Compound & Case & Functional & Remark & Energy of the transition state relative to the neutral passivated site alone and a hole at the valence edge of 4H-SiC [eV] \\
\hline
Si dangling bond backed by two C and one N near the nitrided SiO$_2$/4H-SiC(11$\bar{2}$0) interface & 0.6 Å into the 4H-SiC from interface 1, total charge +1, reaction: among the atoms of Si-H, a step that forms C-H & DFT-r2SCAN & one path at one site in one model; a more direct path may be much lower; the same calculation in HSE06 missed its lab check & 2.79 \\